DFT results

With GFN1-xTB (tight binding), we obtain for a neutral Ge vacancy in Ge (I41/amd) (under +0.5% of biaxial strain in the (001) plane, 32-atom cell) a density of states within about 0.4 eV of the Fermi level of 0.293 states/eV per atom.
Calculations on HfZrTiN3 (P3m1) with DFT-LDA yield a density of states within about 0.4 eV of the Fermi level of 0.329 states/eV per atom.
With DFT (r2SCAN), we obtain for a substitutional Ag atom (Ag_{Mg}) in hcp Mg (P63/mmc, #194) (doped with 4.17% silver) a density of states within about 0.4 eV of the Fermi level of 0.340 states/eV per atom.
Calculations on Zr on the Hf site (Zr_{Hf}) in C15 HfZn2 (Fd-3m, #227) (site fraction 1/8) with DFT (r2SCAN) (remark: doubtful) yield a density of states within about 0.4 eV of the Fermi level of 0.864 states/eV per atom.
With DFT (r2SCAN), we obtain for Si substituting for Co in CuCo2S4 (Fd-3m) (12.5% Si) a density of states within about 0.4 eV of the Fermi level of 0.420 states/eV per atom.
With DFT-LDA, we obtain for HfNbTi2O8 (Pmmm, #47) a density of states within about 0.4 eV of the Fermi level of 0.401 states/eV per atom.
Calculations on TiAg3 (Imm2, #44) with DFT (PBE) yield a density of states within about 0.4 eV of the Fermi level of 0.960 states/eV per atom.
With WC, we obtain for layered LiTiO2 (R-3m, #166) a density of states within about 0.4 eV of the Fermi level of 0.400 states/eV per atom.
With PBE+D3, we obtain for InGaPSb (Cm) a density of states within about 0.4 eV of the Fermi level of 0.092 states/eV per atom.
With DFT (PBE), we obtain for Zr substituting for Ta in HfTa2NbC4 (Cmmm) (12.5% Zr) a density of states within about 0.4 eV of the Fermi level of 0.306 states/eV per atom.
With DFT-LDA, we obtain for Ni2Cu3Au3 (P2/m, #10) (remark: doubtful: the average over energy may be far from the value at the Fermi level itself, and can even change the other way) a density of states within about 0.4 eV of the Fermi level of 0.600 states/eV per atom.
Calculations on rock-salt NbC (Fm-3m) with DFT (PBE) yield a density of states within about 0.4 eV of the Fermi level of 0.366 states/eV per atom.
Calculations on Ti2W2AlC3 (P3m1, #156) with DFT (PBEsol) yield a density of states within about 0.4 eV of the Fermi level of 0.292 states/eV per atom.
Calculations on Sn on the Tl site (Sn_{Tl}) in Li3TlTe3 (Pm-3m, #221) (site fraction 1/8) with DFT (PBE) (remark: doubtful) yield a density of states within about 0.4 eV of the Fermi level of 0.373 states/eV per atom.
With r2SCAN+rVV10, we obtain for alpha-Fe a density of states within about 0.4 eV of the Fermi level of 0.716 states/eV per atom, a spin polarisation near the Fermi level of -56.51 % and a largest spin moment on one atom of 2.665 μB. As measured, Fe (Im-3m) has an ordered moment of 2.2 μB (for Fe, polarized neutron diffraction).
Calculations on In3GaAl4 (Pm) with DFT (PBEsol) yield a density of states within about 0.4 eV of the Fermi level of 0.404 states/eV per atom.
With DFT-LDA, we obtain for Zn on the Tl site (Zn_{Tl}) in Li2MgTl (Fm-3m, #225) (doped with 25% zinc) (remark: doubtful) a density of states within about 0.4 eV of the Fermi level of 0.342 states/eV per atom.
Calculations on V substituting for Fe in Co2FeSi (Fm-3m) (1 in 8) with DFT (PBEsol) (remark: doubtful) yield a density of states within about 0.4 eV of the Fermi level of 0.842 states/eV per atom and a spin polarisation near the Fermi level of -35.80 %.
Calculations on δ-WN (P-6m2, #187) (with +0.8% equibiaxial strain applied parallel to (0001)) with LAK yield a density of states within about 0.4 eV of the Fermi level of 0.496 states/eV per atom.
Calculations on Zn on the Cu site (Zn_{Cu}) in AgCuAl6 (P4/mmm, #123) (site fraction 1/4) with DFT (PBE) yield a density of states within about 0.4 eV of the Fermi level of 0.345 states/eV per atom.
With DFT-LDA, we obtain for HfTaTe4 (P2/m, #10) a density of states within about 0.4 eV of the Fermi level of 0.489 states/eV per atom.
With DFT (PBEsol), we obtain for AgAl (R-3m, #166) a density of states within about 0.4 eV of the Fermi level of 0.337 states/eV per atom.
Calculations on RuRhO4 (P21/c, #14) with rSCAN yield a density of states within about 0.4 eV of the Fermi level of 0.478 states/eV per atom.
With PW91, we obtain for a neutral H interstitial in rock-salt InN (Fm-3m) (32-atom cell) a density of states within about 0.4 eV of the Fermi level of 0.053 states/eV per atom.
Calculations on L12 Pd3Pt (Pm-3m, #221) with DFT (PBEsol) (remark: doubtful) yield a density of states within about 0.4 eV of the Fermi level of 1.551 states/eV per atom.
With DFT (PBE), we obtain for a neutral vacancy on the Sn sublattice (V_{Sn}) in ordered Sn0.5Ge0.5 (Pmma, #51) (supercell of 32 atoms) a density of states within about 0.4 eV of the Fermi level of 0.270 states/eV per atom.
Calculations on Se on the S site (Se_{S}) (8-fold site) in RbCu4S3 (P4/mmm, #123) (site fraction 1/12) with DFT (PBE) (remark: doubtful) yield a density of states within about 0.4 eV of the Fermi level of 0.403 states/eV per atom.
With DFT (PBE), we obtain for TiBe (Imma, #74) a density of states within about 0.4 eV of the Fermi level of 0.763 states/eV per atom, a Drude plasma energy (mean over directions) of 3.786 eV, a resistivity times mean free path, ρλ (mean over directions) of 11.29 10⁻¹⁶ Ω m² and an energy of mixing from Be and Ti in the P63/mmc structure of -73.46 meV/atom.
Calculations on Li2AuP (P63/mmc, #194) with WC yield a density of states within about 0.4 eV of the Fermi level of 0.082 states/eV per atom.
Calculations on Mn substituting for Fe in B2 FeRh (Pm-3m) (25% Mn) with revTPSS yield a density of states within about 0.4 eV of the Fermi level of 0.739 states/eV per atom, a spin polarisation near the Fermi level of -34.92 %, a net spin moment of the cell of 17.86 μB and a largest spin moment on one atom of 3.797 μB.
Calculations on SrHfRu2Si2 (P4mm, #99) with DFT (r2SCAN) yield a density of states within about 0.4 eV of the Fermi level of 0.604 states/eV per atom.
Calculations on Ta substituting for Nb in TiNbGe4 (F222) (25% Ta) with DFT (PBEsol) yield a density of states within about 0.4 eV of the Fermi level of 0.366 states/eV per atom.